First-principles data

GGA-PBEsol predicts that Fe<sub>5</sub>Ni (P-6m2, No. 187) (using the Ru<sub>5</sub>Ni cell parameters) (remark: doubtful) has a mean nearest-neighbor separation of 2.551 angstrom.
LAK gives Ti<sub>2</sub>SiGeO<sub>8</sub> (Imm2, No. 44) a V/N of 9.7 Å³ per atom.
GGA-PBEsol predicts that KNbO3 (Amm2) (started as Amm2) (remark: doubtful) has a mean nearest-neighbor separation of 2.060 angstrom and a d<sub>min</sub>(Nb–any atom) of 1.865 angstrom.
GGA-PBEsol gives Pb<sub>2</sub>HfSnO<sub>6</sub> (Pmm2, No. 25) a D<sub>calc</sub> of 9.670 g/cm³, a mean nearest-neighbor separation of 2.131 angstrom, a unit-cell parameter a of 4.097 angstrom, a b-axis length of 8.147 angstrom, a lattice parameter c of 4.155 angstrom and an average of the 5 shortest interatomic distances from the Hf site of 2.046 angstrom.